Simulation summary

## Y2Ir7B3 in P6/mmm
r2SCAN results
reflectance (450 nm): 53 %
reflectance (550 nm): 53 %
reflectance (633 nm): 54 %
reflectance (650 nm): 53 %

## CaLaGe2 in Amm2
r2SCAN results
reflectance (450 nm): 42 %
reflectance (550 nm): 43 %
reflectance (633 nm): 41 %
reflectance (650 nm): 40 %

## YMg2Ag2Sn2 in R-3m
r2SCAN results
reflectance (450 nm): 54 %
reflectance (550 nm): 52 %
reflectance (633 nm): 52 %
reflectance (650 nm): 52 %

## tin monosulfide in P63mc
r2SCAN+rVV10 results
reflectance (450 nm): 36 %
reflectance (550 nm): 37 %
reflectance (633 nm): 34 %
reflectance (650 nm): 33 %

## SrZnGa2Al in I-4m2
r2SCAN results
reflectance (450 nm): 54 %
reflectance (550 nm): 58 %
reflectance (633 nm): 51 %
reflectance (650 nm): 50 %

## Ca4Rh in Cmce
r2SCAN+rVV10 results
reflectance (450 nm): 47 %
reflectance (550 nm): 54 %
reflectance (633 nm): 62 %
reflectance (650 nm): 64 %

## Y2ScZrBi4 in P2/m
r2SCAN+rVV10 results
reflectance (450 nm): 43 %
reflectance (550 nm): 44 %
reflectance (633 nm): 45 %
reflectance (650 nm): 45 %

## Pr3Ni4Ge4 in Immm
r2SCAN results
reflectance (450 nm): 43 %
reflectance (550 nm): 49 %
reflectance (633 nm): 54 %
reflectance (650 nm): 55 %

## LaNiIrAs2 in P4/nmm
r2SCAN results
reflectance (450 nm): 39 %
reflectance (550 nm): 35 %
reflectance (633 nm): 42 %
reflectance (650 nm): 43 %

## La4AgZn in P4/mmm
r2SCAN results
reflectance (450 nm): 59 %
reflectance (550 nm): 64 %
reflectance (633 nm): 62 %
reflectance (650 nm): 62 %

## SrSn4 in Cmcm
r2SCAN results
reflectance (450 nm): 71 %
reflectance (550 nm): 75 %
reflectance (633 nm): 77 %
reflectance (650 nm): 77 %

## Li2ScHfPd2In2 in P-4m2
r2SCAN results
reflectance (450 nm): 49 %
reflectance (550 nm): 45 %
reflectance (633 nm): 52 %
reflectance (650 nm): 52 %

## Sc2Mg2Au3 in R-3m
r2SCAN results
reflectance (450 nm): 56 %
reflectance (550 nm): 54 %
reflectance (633 nm): 63 %
reflectance (650 nm): 64 %

## BaSc4Zn5 in P4/mmm
r2SCAN results
reflectance (450 nm): 51 %
reflectance (550 nm): 50 %
reflectance (633 nm): 51 %
reflectance (650 nm): 52 %

## LiRh2Zn3 in Cmmm
r2SCAN results
reflectance (450 nm): 47 %
reflectance (550 nm): 55 %
reflectance (633 nm): 57 %
reflectance (650 nm): 58 %

## BaAg2InGe in Imm2
r2SCAN results
reflectance (450 nm): 54 %
reflectance (550 nm): 53 %
reflectance (633 nm): 48 %
reflectance (650 nm): 48 %

## Sr2Pd in C2/m
r2SCAN+rVV10 results
reflectance (450 nm): 41 %
reflectance (550 nm): 51 %
reflectance (633 nm): 59 %
reflectance (650 nm): 59 %

## dicobalt germanide in P4/nmm
r2SCAN results
reflectance (450 nm): 51 %
reflectance (550 nm): 57 %
reflectance (633 nm): 62 %
reflectance (650 nm): 62 %

## Hf3Zr2Rh3 in Immm
r2SCAN results
reflectance (450 nm): 46 %
reflectance (550 nm): 57 %
reflectance (633 nm): 63 %
reflectance (650 nm): 63 %

## Y3Bi2Te in P-3m1
r2SCAN+rVV10 results
reflectance (450 nm): 38 %
reflectance (550 nm): 39 %
reflectance (633 nm): 36 %
reflectance (650 nm): 35 %

## B-phase vanadium dioxide
r2SCAN+U results
reflectance (450 nm): 18 %
reflectance (550 nm): 18 %
reflectance (633 nm): 20 %
reflectance (650 nm): 20 %

## Nb3CuN in Cmcm
r2SCAN results
reflectance (450 nm): 53 %
reflectance (550 nm): 56 %
reflectance (633 nm): 57 %
reflectance (650 nm): 57 %

## Ni2ZrSb in P63/mmc
r2SCAN results
reflectance (450 nm): 48 %
reflectance (550 nm): 45 %
reflectance (633 nm): 47 %
reflectance (650 nm): 48 %

## IrPdSn4 in P4/mmm
r2SCAN results
reflectance (450 nm): 55 %
reflectance (550 nm): 56 %
reflectance (633 nm): 54 %
reflectance (650 nm): 54 %

## Mg6Ni2Rh in Immm
r2SCAN results
reflectance (450 nm): 51 %
reflectance (550 nm): 60 %
reflectance (633 nm): 64 %
reflectance (650 nm): 65 %

## Cu4MnCl6F in F-43m
r2SCAN+U results
reflectance (450 nm): 10 %
reflectance (550 nm): 9 %
reflectance (633 nm): 8 %
reflectance (650 nm): 7 %

## Ca2Au5Ge2 in P4/mmm
r2SCAN results
reflectance (450 nm): 63 %
reflectance (550 nm): 58 %
reflectance (633 nm): 58 %
reflectance (650 nm): 60 %

## La2PdAl6Si4 in R-3m
r2SCAN results
reflectance (450 nm): 49 %
reflectance (550 nm): 47 %
reflectance (633 nm): 51 %
reflectance (650 nm): 51 %

## CaNiAs2 in Cmcm
r2SCAN results
reflectance (450 nm): 40 %
reflectance (550 nm): 45 %
reflectance (633 nm): 51 %
reflectance (650 nm): 53 %

## YSn2Te4 in Cmcm
r2SCAN+rVV10 results
reflectance (450 nm): 48 %
reflectance (550 nm): 48 %
reflectance (633 nm): 51 %
reflectance (650 nm): 51 %

## Mg2Pd3Zn3 in Pmmm
r2SCAN results
reflectance (450 nm): 45 %
reflectance (550 nm): 69 %
reflectance (633 nm): 81 %
reflectance (650 nm): 82 %

## TiNiH3 in Cmcm
r2SCAN results
reflectance (450 nm): 40 %
reflectance (550 nm): 49 %
reflectance (633 nm): 50 %
reflectance (650 nm): 49 %